compound & symmetry & case & theory & remark & result \\
\hline
Ni & Fm$\bar{3}$m & substitutional Os on the Ni site at the 1/2⟨110⟩ edge dislocation, Burgers vector 1/2⟨110⟩, line along ⟨112⟩, glide plane (111), one defect per 8.7 Å of line & RPBE & the same calculation in r2SCAN missed its lab check & binding energy to the dislocation (positive if they attract) 0.18 eV \\
a-InGaZnO$_{4}$ (cooling rate 3 K/ps) & - & Ga atom (bonded to 4 O; 3.13 Å from the defect) at interstitial H (charge -1; as H on metal; nearest metals Zn at 1.7 Å, Zn at 1.9 Å, In at 2.2 Å, Ga at 2.7 Å and Ga at 3.1 Å) & r2SCAN & such values missed their lab check; a learned potential made the glass; usually not the lowest form at this charge; includes a lasting rearrangement of the glass & quadrupole coupling C_Q of ⁷¹Ga 14.2 MHz; field-gradient asymmetry η 0.65 \\
gas-phase reaction V(NtBu)H3 → V(NtBu)H2 + H & - & - & a collision-limit estimate on ωB97M-V//PBE0-D3(BJ) & not checked against measurements & log10 of an upper bound on the high-pressure rate constant in s⁻¹ (200 °C) -6.9; log10 of an upper bound on the high-pressure rate constant in s⁻¹ (300 °C) -2.7; log10 of an upper bound on the high-pressure rate constant in s⁻¹ (400 °C) 0.3 \\
gaseous MnMe⁻ & - & anion of: methylmanganese & ωB97M-V//ωB97X-D3(BJ) & - & ground-state spin multiplicity 6 \\
reaction AlH2(Me-amd)* → AlH2* + Me-amd* on Al-terminated θ-CuAl2(001) & - & Me-amd: N,N'-dimethylacetamidinate & harmonic transition-state theory on rev-vdW-DF2 & this method missed its lab check on barriers; DFT didn't follow the whole path & log10 of the forward rate constant in s⁻¹ (200 °C) 6.7; log10 of the forward rate constant in s⁻¹ (300 °C) 8.1; log10 of the forward rate constant in s⁻¹ (400 °C) 9.1; log10 of the backward rate constant in s⁻¹ (300 °C, per site at unit coverages) 8.1; log10 of the reaction probability per collision from the gas (300 °C) 0.0 \\
the reaction MoH2(EtCp)* → MoH(EtCp)* + H* on Mo(110) & - & - & harmonic transition-state theory on r2SCAN+rVV10//rev-vdW-DF2 & the same calculation in rev-vdW-DF2 missed its lab check on barriers & log10 of the forward rate constant in s⁻¹ (200 °C) 10.0; log10 of the forward rate constant in s⁻¹ (300 °C) 10.5; log10 of the forward rate constant in s⁻¹ (400 °C) 11.0; log10 of the backward rate constant in s⁻¹ (300 °C, per site at unit coverages) 9.0 \\
the reaction Pt(CH2)(CH3)* → Pt(CH3)* + CH2* on Pt(111) & - & - & rev-vdW-DF2 & this method puts whole depositions too far uphill & reaction energy (each species adsorbed separately) 0.39 eV \\
HfZrO$_{4}$ & Pc & substitutional C on the O site neighboring the O vacancy (C$_\text{O}$–V$_\text{O}$), an ordered alloy, in its lowest form at each charge & r2SCAN & not checked against measurements & lowest principal value of the elastic dipole (positive if it expands the crystal) (charge -2, Fermi level at the valence band top) 3.6 eV; middle principal value of the elastic dipole (positive if it expands the crystal) (charge -2, Fermi level at the valence band top) 7.5 eV; highest principal value of the elastic dipole (positive if it expands the crystal) (charge -2, Fermi level at the valence band top) 14.0 eV \\